DFT results

amorphous SiCN:H with a hydrogen content of 39 at.% (simulation cell Si36N22C28H54), reaction Si-H + HCl → Si-Cl + H2 of one molecule with one Si-H bond, at one 1.5 Å bond picked for a low product, with the attacked Si bonded to 1 H, 1 N and 2 C, and the leaving H to 1 Si, in the product by r²SCAN+rVV10 (remark: the glass is a bond-switching model) → QTAIM charge of the attacked Si center 2.89 e, partial charge (Bader) on the molecule's Cl -0.78 e
organosilica glass (SiCOH) with Si:CH3 = 3:2 (model composition Si27C18O45H54), reaction Si-CH3 + CH3OH → Si-OCH3 + CH4 of one molecule with one Si-CH3 bond, product state for one representative 1.83 Å Si–C bond, attacked Si initially coordinated by 3 O and 1 C, leaving C by 3 H and 1 Si at 108°, 111° and 113° to that bond by r²SCAN+rVV10 (remark: the glass is a bond-switching model) → QTAIM charge of the attacked Si center 3.25 e, partial charge (Bader) on the molecule's O -1.39 e